Simulation summary

When As2GeZn (I-42d) is measured, the formation enthalpy is -73.2 kJ/mol. At the LDA level, chalcopyrite As₂GeZn (I4̄2d) shows a formation energy of -0.13 eV per atom.